{"compound": "RuNi₄", "space_group": "I4/m", "system": "(110) face, film 4.0 angstroms in thickness", "method": "DFT (LDA)", "density of states N(E) averaged over approximately E_F ± 0.2 eV [states/eV per atom]": 2.044}
{"compound": "CeCoGe₃", "space_group": "I4mm", "system": "(100) face, film 10.6 angstroms in thickness", "method": "optPBE-vdW", "remark": "doubtful", "density of states N(E) averaged over approximately E_F ± 0.2 eV [states/eV per atom]": 1.511}
{"compound": "Hf2AlN", "space_group": "R-3m", "system": "(11-20) surface, 9.5 Å film", "method": "DFT-PBEsol", "density of states N(E) averaged over approximately E_F ± 0.2 eV [states/eV per atom]": 0.414}
{"compound": "Ti₂AlC", "space_group": "R3m", "method": "r2SCAN+D3(BJ)-ATM", "density of states N(E) averaged over approximately E_F ± 0.2 eV [states/eV per atom]": 0.338, "⟨v_F⟩ [10⁵ m/s]": 4.332}
{"compound": "NiAu", "space_group": "P4/nmm", "system": "(001) face, film 20.8 angstroms in thickness", "method": "r2SCAN+rVV10", "density of states N(E) averaged over approximately E_F ± 0.2 eV [states/eV per atom]": 0.724, "spin polarization around the Fermi energy [%]": -56.25, "largest single-site spin moment (m_max) [μ_B]": 0.797}
{"compound": "RhCoAl₂", "space_group": "Fm-3m", "system": "(110) face, film 16.4 angstroms in thickness", "method": "MS-B86bl", "density of states N(E) averaged over approximately E_F ± 0.2 eV [states/eV per atom]": 0.368}
{"compound": "CaIr₂GaSi", "space_group": "P4/nmm", "system": "(100) face, film 6.2 angstroms in thickness", "method": "DFT-r2SCAN", "density of states N(E) averaged over approximately E_F ± 0.2 eV [states/eV per atom]": 0.375}
{"compound": "GaSnBi", "space_group": "I4mm", "system": "(110) surface, 12.2 Å film", "method": "DFT-r2SCAN", "remark": "doubtful", "density of states N(E) averaged over approximately E_F ± 0.2 eV [states/eV per atom]": 0.405}
{"compound": "CaCu₄Zn₂", "space_group": "I4/mmm", "system": "(101) face, film 3.9 angstroms in thickness", "method": "DFT-PBEsol", "remark": "doubtful: the k-mesh, or the interpolation on it, may be too coarse", "density of states N(E) averaged over approximately E_F ± 0.2 eV [states/eV per atom]": 0.351}
{"compound": "Zr₆AlO", "space_group": "R-3", "system": "(11-20) face, film 4.2 angstroms in thickness", "method": "DFT-r2SCAN", "density of states N(E) averaged over approximately E_F ± 0.2 eV [states/eV per atom]": 1.128}
{"compound": "Si₂C", "space_group": "P2/m", "system": "(010) face, film 7.7 angstroms in thickness", "method": "DFT-HSE06", "density of states N(E) averaged over approximately E_F ± 0.2 eV [states/eV per atom]": 0.199}
{"compound": "CrTi₂ZrN₄", "space_group": "R3m", "method": "DFT-PBEsol", "density of states N(E) averaged over approximately E_F ± 0.2 eV [states/eV per atom]": 0.334, "spin polarization around the Fermi energy [%]": -18.19, "largest single-site spin moment (m_max) [μ_B]": 1.946}
{"compound": "Ni₃CuAl₃", "space_group": "R3m", "system": "(11-20) face, film 5.3 angstroms in thickness", "method": "DFT-PBEsol", "density of states N(E) averaged over approximately E_F ± 0.2 eV [states/eV per atom]": 1.026, "spin polarization around the Fermi energy [%]": -38.75, "largest single-site spin moment (m_max) [μ_B]": 0.653}
{"compound": "ZrPtSi₂", "space_group": "Cmcm", "system": "(001) face, film 9.8 angstroms in thickness", "method": "MS-B86bl", "density of states N(E) averaged over approximately E_F ± 0.2 eV [states/eV per atom]": 0.416}
{"compound": "Ru3Ga2Al", "space_group": "Cmmm", "system": "(010) surface, 12.7 Å film", "method": "DFT (LDA)", "density of states N(E) averaged over approximately E_F ± 0.2 eV [states/eV per atom]": 1.017}
{"compound": "TaCo₄Al₃", "space_group": "I4/mmm", "system": "(100) face, film 6.1 angstroms in thickness", "method": "DFT-HSE06", "density of states N(E) averaged over approximately E_F ± 0.2 eV [states/eV per atom]": 0.291, "spin polarization around the Fermi energy [%]": 18.93, "largest single-site spin moment (m_max) [μ_B]": 1.512}
{"compound": "Er₂O₂Se", "space_group": "P-3m1", "method": "DFT-PBEsol", "density of states N(E) averaged over approximately E_F ± 0.2 eV [states/eV per atom]": 2.712, "spin polarization around the Fermi energy [%]": -95.72, "largest single-site spin moment (m_max) [μ_B]": 2.775}
{"compound": "YNi₂Zn₄", "space_group": "I4/mmm", "method": "DFT (LDA)", "density of states N(E) averaged over approximately E_F ± 0.2 eV [states/eV per atom]": 0.494}
{"compound": "La₃Fe₂B₂N₃", "space_group": "I4/mmm", "system": "(100) face, film 5.5 angstroms in thickness", "method": "r2SCAN+rVV10", "density of states N(E) averaged over approximately E_F ± 0.2 eV [states/eV per atom]": 0.356, "spin polarization around the Fermi energy [%]": 5.60, "largest single-site spin moment (m_max) [μ_B]": 2.763}
{"compound": "ScZn₂Ga₂", "space_group": "I4/mmm", "system": "(100) face, film 5.9 angstroms in thickness", "method": "DFT-r2SCAN", "remark": "doubtful", "density of states N(E) averaged over approximately E_F ± 0.2 eV [states/eV per atom]": 0.804}
{"compound": "La₂CuZnSi₂", "space_group": "P-6m2", "system": "(11-20) face, film 8.3 angstroms in thickness", "method": "DFT-HSE06", "density of states N(E) averaged over approximately E_F ± 0.2 eV [states/eV per atom]": 0.595}
{"compound": "SnPtGe", "space_group": "F-43m", "method": "DFT-HSE06", "density of states N(E) averaged over approximately E_F ± 0.2 eV [states/eV per atom]": 0.306, "⟨v_F⟩ [10⁵ m/s]": 9.352}
{"compound": "Hf₃TiAs₄", "space_group": "P3m1", "system": "(11-20) face, film 3.7 angstroms in thickness", "method": "DFT-PBEsol", "density of states N(E) averaged over approximately E_F ± 0.2 eV [states/eV per atom]": 0.591}
{"compound": "Mg₂Ir₃Sb", "system": "(10-10) surface slab, roughly 8 angstroms thick, using the ordered phase's crystallographic axes", "method": "DFT-r2SCAN", "density of states N(E) averaged over approximately E_F ± 0.2 eV [states/eV per atom]": 0.603}